We ran r²SCAN+rVV10 on amorphous germanium-tellurium-selenium (45 at.% Ge, 35 at.% Te and 20 at.% Se) (remark: a learned potential made the glass) and found that its gravimetric density is 5.257 g/cm³, its Young's modulus (Y) is 28.2 GPa, its average coordination number is 2.87, its bond length (mean) is 2.627 Å and its energy of formation ΔE_f is -0.0156 eV/atom.

We ran r²SCAN on amorphous In73Zn27 oxide (remark: a learned potential made the glass) and found that its ε(0) is 14.8.

When amorphous Ge-Ti-Nb-Te-O (cation ratio Ge:Ti:Nb:Te = 53:22:6:19) is calculated with r²SCAN+rVV10 (remark: a learned potential made the glass), the gravimetric density is 4.222 g/cm³, the Young's modulus (Y) is 55.6 GPa, the mean cation coordination number is 4.41, the bond length (mean) is 1.831 Å and the energy of formation ΔE_f is -2.01 eV/atom.

We ran r²SCAN with HSE06's shift on amorphous germanium-antimony-selenium (25 at.% Ge, 35 at.% Sb and 40 at.% Se) (remark: a learned potential made the glass) and found that its n at 1550 nm is 4.228.

We ran r²SCAN on amorphous In76Ga24 oxide (remark: a learned potential made the glass) and found that its ε(0) is 14.5.

We ran r²SCAN with HSE06's shift on amorphous Ta-Mg-Hf-O (cation ratio Ta:Mg:Hf = 51:25:24) (remark: a learned potential made the glass) and found that its calculated Tauc gap is 4.83 eV and its n at 633 nm is 2.059.

We ran r²SCAN on amorphous Hf-Al-Y-O (cation ratio Hf:Al:Y = 38:37:25) (remark: a learned potential made the glass) and found that its ε(0) is 16.5.

When amorphous Hf-doped In2O3 (13 cation % Hf) is calculated with r²SCAN (remark: a learned potential made the glass), the ε(0) is 17.0.